Simulation summary

Compound	Case	Theory	Ead of H using RPBE [eV]
TiAl3-type Ga3Nb	(112) surface plane	RPBE	-0.17